Computed values

With r2SCAN, we obtain for the 197Au nuclear gamma resonance (NGR) spectrum of tetragonal Au₂Y₂Sr (P4/mbm) an Au quadrupole splitting of -2.31 mm/s, an electric field gradient Vzz at Au of -21.3 ×10²¹ V/m² and an asymmetry parameter of the electric field gradient at Au of 0.35.
With HSE06, we obtain for orthorhombic CrTl₂Cl₃F (Cmmm) a calculated smallest direct band-gap energy Eg,dir of 2.38 eV and a calculated Eg (with SOC) of 1.97 eV.
Calculations on the 197Au nuclear gamma resonance (NGR) spectrum of orthorhombic AuRh₂Mg₃ (Cmmm) with r2SCAN yield an Au quadrupole splitting of 2.97 mm/s, an electric field gradient Vzz at Au of 28.0 ×10²¹ V/m² and an asymmetry parameter of the electric field gradient at Au of 0.10.
With r2SCAN, we obtain for the 197Au nuclear gamma resonance (NGR) spectrum of orthorhombic AuPt (Cmmm) an Au quadrupole splitting of 0.42 mm/s, an electric field gradient Vzz at Au of 3.82 ×10²¹ V/m² and an asymmetry parameter of the electric field gradient at Au of 0.45.